r²SCAN+rVV10 gives PuHo3Cs3S8 (#166) an electron mass (in the ab plane) of 6.7 m_e.

r²SCAN+rVV10 gives C14H12Ag2N8S2 (#41) an electron mass (along a) of 1.7 m_e, an electron mass (along c) of 8.2 m_e and an electron mass (along b) of 39 m_e.

r²SCAN+rVV10 predicts that ZnHoKSe3 (#63) has an electron mass (along a) of 0.27 m_e, an electron mass (along b) of 1.1 m_e and an electron mass (along c) of 1.2 m_e.

r²SCAN+rVV10 predicts that SnRbAs (#186) has an electron mass (in the ab plane) of 0.12 m_e and an electron mass (along c) of 0.15 m_e.

r²SCAN gives NASICON sodium titanium phosphate an electron mass (in the ab plane) of 16 m_e and an electron mass (along c) of 15 m_e.

r²SCAN+rVV10 gives C7H4Ag2O6S (#2) an electron mass (at 23° from [11−1]) of 1.5 m_e, an electron mass (at 20° from [1−11]) of 2.8 m_e and an electron mass (at 5° from [011]) of 3.6 m_e.

r²SCAN gives CaAl4S7 (Pmn21) an electron mass (along a) of 0.52 m_e, an electron mass (along c) of 1.0 m_e and an electron mass (along b) of 1.3 m_e.

r²SCAN+rVV10 predicts that RaPb2O2Te (P21/m) has an electron mass (at 2° from c) of 0.38 m_e, an electron mass (at 2° from the normal to the bc plane) of 0.43 m_e and an electron mass (along b) of 1.3 m_e.

r²SCAN+U predicts that NiCu2O4 (#88) has an electron mass (in the ab plane) of 5.8 m_e and an electron mass (along c) of 6.3 m_e.

r²SCAN+rVV10 gives C24H23BrO3 (#1) an electron mass (at 4° from a) of 4.3 m_e and an electron mass (at 10° from the normal to the ab plane) of 25 m_e.

r²SCAN+U gives manganese(III) fluoride (MnF3) (#2) an electron mass (at 6° from [1−10]) of 0.89 m_e, an electron mass (at 9° from [110]) of 1.4 m_e and an electron mass (at 5° from the normal to the ab plane) of 2.0 m_e.

r²SCAN+rVV10 gives ZnBi2F12 (#2) an electron mass (at 9° from the normal to the ac plane) of 0.79 m_e, an electron mass (at 10° from [10−1]) of 0.84 m_e and an electron mass (at 24° from a) of 0.87 m_e.

r²SCAN+U gives IrCoCuO6 (#159) an electron mass (in the ab plane) of 2.9 m_e and an electron mass (along c) of 9.2 m_e.

r²SCAN predicts that Sn4BiLa3O14 (#166) has an electron mass (in the ab plane) of 0.68 m_e and an electron mass (along c) of 0.42 m_e.

r²SCAN gives Mg2Ba2RbF9 (#160) an electron mass (in the ab plane) of 0.47 m_e and an electron mass (along c) of 0.55 m_e.

r²SCAN predicts that RhAsP (#14) has an electron mass (at 3° from the normal to the bc plane) of 0.79 m_e, an electron mass (along b) of 1.9 m_e and an electron mass (at 3° from c) of 2.6 m_e.

r²SCAN gives CsK2YbP2O8 (#164) an electron mass (in the ab plane) of 19 m_e.

r²SCAN predicts that VPaLiO5 (#15) has an electron mass (along b) of 1.8 m_e, an electron mass (at 14° from the normal to the bc plane) of 2.6 m_e and an electron mass (at 14° from c) of 11 m_e.

r²SCAN predicts that Pb2RbCsF6 (#38) has an electron mass (along c) of 0.47 m_e, an electron mass (along b) of 0.67 m_e and an electron mass (along a) of 1.2 m_e.

r²SCAN gives Mo2PuAgO8 (#82) an electron mass (in the ab plane) of 5.2 m_e and an electron mass (along c) of 17 m_e.

r²SCAN+rVV10 gives Np3CdCs2S8 (#8) an electron mass (along b) of 41 m_e.

r²SCAN+U gives Sr2CrF6 (P42/mnm) an electron mass (in the ab plane) of 1.4 m_e and an electron mass (along c) of 1.1 m_e.

r²SCAN gives Ga2InLiF8 (#147) an electron mass (in the ab plane) of 0.81 m_e and an electron mass (along c) of 0.56 m_e.

r²SCAN predicts that Dy2ZnS2O14Te2 (#2) has an electron mass (at 5° from [11−1]) of 1.2 m_e, an electron mass (at 24° from [1−11]) of 4.5 m_e and an electron mass (at 4° from [1−1−1]) of 14 m_e.

r²SCAN+U gives NiMgY2O6 (#148) an electron mass (in the ab plane) of 3.9 m_e and an electron mass (along c) of 1.9 m_e.

r²SCAN predicts that PaY3Na3S8 (#166) has an electron mass (in the ab plane) of 0.99 m_e and an electron mass (along c) of 1.0 m_e.

r²SCAN predicts that CsGaH4 (P42/nmc) has an electron mass (in the ab plane) of 0.47 m_e and an electron mass (along c) of 0.63 m_e.

r²SCAN gives Ta9Pb12O20F29 (#87) an electron mass (along c) of 0.87 m_e.

r²SCAN+rVV10 gives Sn2TlLiBr6 (#146) an electron mass (in the ab plane) of 0.71 m_e and an electron mass (along c) of 0.79 m_e.

r²SCAN+rVV10 predicts that Na2Y2NpS6 (C2/m) has an electron mass (along b) of 1.9 m_e and an electron mass (along a) of 6.1 m_e.

r²SCAN+U+rVV10 gives MnCdCl6 (#166) an electron mass (in the ab plane) of 5.1 m_e and an electron mass (along c) of 27 m_e.

r²SCAN+U gives RbCoSe2O8 (#2) an electron mass (at 10° from [1−10]) of 3.0 m_e and an electron mass (at 10° from [110]) of 8.2 m_e.